Formula  Case  Theory  Remark  Result
bare Al(111)  surface Al atom (bonded to 6 Al, and to O of the adsorbate; 0.4 Å above the adsorbate-free surface's top heavy atom) beside intact adsorbed AlMe2(OiPr), coverage 0.91 per nm²  RPBE ΔSCF on r2SCAN+rVV10 geometries  its lab check passed, but had no case like this  Al 2p3/2 BE (vs. EF, one-point calibration to experiment) 73.16 eV; ΔBE(Al 2p3/2) vs. the substrate peak 0.52 eV
clean α-Al2O3(0001) surface  surface Al atom (bonded to 3 O, and to F of the adsorbate; 0.3 Å above the adsorbate-free surface's top heavy atom; one of 3 alike) beside the adsorbed product of the step WF5* → WF4* + F* (earlier: WF6 dissociates at its bond to F), at a coverage of 0.73/nm²  HSE06 ΔSCF on r2SCAN+rVV10 geometries  its lab check passed, but had no case like this; its calibration, in a metal, may not carry over; the product may have lower forms  binding energy Eb of the aluminum 2p3/2 level with respect to the vacuum level of the surface without adsorbates (calibrated to one measured line) 79.40 eV
bare AlN (10-10) substrate  surface Al atom (bonded to 3 N, and to N of the adsorbate; level with the adsorbate-free surface's top heavy atom) beside reacted SiH3(NMe2) (split into C2H8NSi (on Al and N) and H (on Al)), at a coverage of 1.08/nm²  r2SCAN ΔSCF on r2SCAN+rVV10 geometries  its lab check passed, but had no case like this; its calibration, in a metal, may not carry over; other products may be lower  binding energy Eb of the aluminum 2p3/2 level with respect to the vacuum level of the surface without adsorbates (calibrated to one measured line) 77.77 eV